DFT results

Task: estimate the HSE06+D3(BJ)//r²SCAN+rVV10 result for a 6-atom Zn cluster on Si(111), with one CH3 on each top Si atom (lowest form found, unreacted with the surface) (remark: the same calculation in r2SCAN+rVV10 missed its lab check; may include a change of the surface itself; a larger cell may hold a lower, longer shape).
Answer: binding energy per atom relative to isolated adatoms (positive = bound) 0.15 eV, E_b = (E_slab + n E_atom − E_cluster/slab)/n 0.35 eV and ΔE of fission into supported clusters of size 4 and 2 0.27 eV